DFT results

wurtzite gallium(III) nitride, carbon atom occupying a nitrogen lattice site (C_N); HSE06 (remark: a charge may not be stable; the host's gap may be too narrow; not checked against measurements); transition level above valence band (+1/0): 0.19 eV; transition level below conduction band (+1/0): 3.02 eV; transition level above valence band (0/-1): 0.79 eV; transition level below conduction band (0/-1): 2.42 eV; vs observed: GaN (P63mc): defect level above the valence band 0.29 eV (film, for C, donor, (+1/0) transition, C on N site, MOCVD p-type, DLTS), defect level above the valence band 0.29 eV (film, for C, donor level of C on N site, p-type Mg-doped, DLTS), defect level below the conduction band 3.28 eV (for C, acceptor, C on N site related, n-type GaN, DLOS); GaN (wurtzite, P63mc): defect level above the valence band 860 meV (for C, acceptor, N site)
cubic diamond (carbon), beryllium at a substitutional site (Be_C), energetically preferred configuration in each charge state; HSE06; transition level above valence band (-1/-2): 2.26 eV; pressure coefficient of the transition level's height above the valence band (-1/-2): 0 meV/GPa; pressure coefficient of the transition level's depth below the conduction band (-1/-2): 6 meV/GPa
single Al adatom on a freestanding 1T-HfS2 monolayer; r2SCAN+rVV10 (remark: a shallow level, mostly set by the cell's size; depends on the cell's size; such values missed their lab check); transition level above valence band (+1/0): 1.38 eV; transition level below conduction band (+1/0): 0.25 eV; transition level relative to the vacuum level (+1/0): -5.33 eV
β-silicon nitride, interstitial nitrogen (N_i), total spin moment of 1 μB in the 0 charge state and 0 μB in the -1 charge state, with a metastable structure in the -1 charge state; HSE06; transition level above valence band (0/-1): 2.84 eV; transition level below conduction band (0/-1): 2.92 eV